Calculated properties

Compound & System & Method & Angle subtended at C by two I atoms [degrees] \\
\hline
gaseous CBr2I2⁻ & doublet, anion of: dibromodiiodomethane & ωB97X-D3(BJ) & 109 \\